Calculated properties

Zn$_{2}$LaBiO$_{6}$ (R$\bar{3}$), shear strain of +1.8% between the [11$\bar{2}$0] and [1$\bar{1}$00] directions by DFT-HSE06 → electron effective mass m* 0.45 m₀
Cd$_{3}$Hg$_{2}$S$_{5}$ (Imm2), +1.5% (001) biaxial strain by DFT-HSE06 → longest S–neighbour distance in the first coordination sphere 2.573 Å, strain along the (001) plane normal -2.206 %
BaCu4P2 (R-3m), -3% biaxial strain in the (0001) plane, other dimensions held by DFT-PBEsol → average DOS within approximately ±0.2 eV of the Fermi level 0.310 states/eV per atom, energy difference ΔE with respect to the unstrained lattice 26.25 meV/atom, direction-averaged in-plane stress σ$_{ip}$ (positive for tension) -9.108 GPa
V$_{15}$Fe (Cmmm), at 8 gigapascals by DFT-PBEsol → average DOS within approximately ±0.4 eV of the Fermi level 1.360 states/eV per atom